Computed values

Formula	Space group	System	Functional	Formation enthalpy [eV]
Sr2P2Se6	P2_1/c, #14	neutral V_Sr center, Sr-rich	r2SCAN+rVV10	7.59
wurtz-stannite Ag2CdGeS4	-	neutral V_S center, site 2a at 0 0.68 0.32, S-rich	r²SCAN	1.84